Crystal & Space group & Case & Method & Remark & Static permittivity & experiment \\
\hline
ilmenite CdSnO$_{3}$ & - & +1.5% [11$\bar{2}$0] uniaxial strain & r²SCAN+D3(BJ) & - & 11.5 & - \\
B-type Sc$_{2}$O$_{3}$ & - & +1.5% [001] uniaxial strain & r2SCAN meta-GGA & - & 23.8 & unstrained Sc2O3 (bixbyite, Ia-3): static permittivity 14 \\
CdGaAlSe$_{3}$Te & P1, No. 1 & - & r2SCAN meta-GGA & - & 9.5 & - \\
LaNbS$_{4}$ & P2/c, No. 13 & - & r2SCAN meta-GGA & - & 21.0 & - \\
YScAl$_{2}$N$_{4}$ & C2/m, No. 12 & - & DFT (PBEsol) & - & 36.2 & - \\
vacancy-ordered double perovskite Rb$_{2}$TiCl$_{6}$ & Fm$\bar{3}$m, No. 225 & - & r2SCAN meta-GGA & - & 6.9 & - \\
Fr3TeS & P-6 & - & r2SCAN meta-GGA & - & 8.0 & - \\
hexagonal Y$_{2}$O$_{3}$ & P$\bar{3}$m1, No. 164 & (0001) in-plane biaxial strain of +1.6% & DFT (PBEsol) & - & 20.8 & unstrained Y2O3 (cubic, Ia-3): static permittivity 15 \\
CsYTe2 & R3m & - & DFT (PBEsol) & - & 13.2 & - \\
Al$_{2}$PAsO$_{8}$ & Cmmm, No. 65 & - & r2SCAN meta-GGA & - & 11.8 & - \\
K$_{2}$HSeI & P2$_{1}$/m, No. 11 & - & DFT (PBEsol) & - & 6.0 & - \\
phenacite-type Ge$_{3}$N$_{4}$ & - & external pressure of 5 GPa & DFT (PBEsol) & - & 10.3 & Ge3N4 (phase not stated): static permittivity 6.5 (film) \\
YLuAl2O6 & R-3 & at the lattice parameters of YScAl2O6 & r2SCAN meta-GGA & - & 17.2 & - \\
MgSnAsP & I2$_{1}$2$_{1}$2$_{1}$, No. 24 & - & DFT (PBEsol) & doubtful & 13.2 & - \\
Ga$_{2}$Se$_{2}$Te & I4$_{1}$md, No. 109 & +1% [001] uniaxial strain & r2SCAN meta-GGA & - & 8.8 & - \\
HgP$_{2}$ & Pna2$_{1}$, No. 33 & - & DFT (PBEsol) & - & 16.1 & - \\
LaYW$_{2}$N$_{6}$ & Amm2, No. 38 & - & DFT (PBEsol) & - & 20.8 & - \\
Zn$_{2}$SnSe$_{4}$ & I$\bar{4}$, No. 82 & external pressure of 3 GPa & DFT (PBEsol) & doubtful & 12.4 & - \\
Cs2TeO4 & I-42m & - & DFT-LDA & - & 4.5 & - \\
Cu2GaAlS4 & I-4 & - & r2SCAN meta-GGA & - & 8.8 & - \\
AgAlS$_{2}$ & P6$_{3}$/mmc, No. 194 & - & DFT (PBEsol) & - & 10.2 & - \\
MgCu2SiSe4 & I-42m & - & DFT (PBEsol) & doubtful & 10.8 & - \\
scheelite-type ScVO4 & I41/a & -1.5% biaxial strain in the (001) plane & r²SCAN+D3(BJ) & - & 19.9 & - \\
BeMg$_{3}$Te$_{2}$S$_{2}$ & Cm, No. 8 & - & DFT (PBEsol) & - & 9.7 & - \\